* monoclinic Al2O3 (100)/B3 BeTe (110): r²SCAN+rVV10 work of separation W_sep 0.264 J m⁻², d_min (film–substrate) 1.62 Å, interface dipole -1.23 eV